Simulation summary

Zr2MoAu (No. 225)
functional: r²SCAN
lattice parameter a: 6.731 Å
volumetric mass density: 10.35 g/cm^3
average nearest-neighbor distance: 2.915 Å
distance from gold to the closest atom in its first coordination shell: 2.915 Å
longest Au bond length in the first coordination shell: 2.915 Å

KNaTiWN4 (I-4)
functional: GGA-PBEsol
calculated energy band gap: 2.29 eV